DFT results

ZnI2/Mo(110)
functional: optB88-vdW//rev-vdW-DF2
remark: the same calculation in rev-vdW-DF2 missed its lab check on binding energies; a bond is so stretched that an adsorbate may be little more than its pieces; some starts fell apart, so it may be short-lived
harmonic Gibbs free energy of adsorption at 10 Pa and 200 °C: -2.44 eV
harmonic Gibbs free energy of adsorption at 10 Pa and 300 °C: -2.20 eV
harmonic Gibbs free energy of adsorption at 10 Pa and 400 °C: -1.95 eV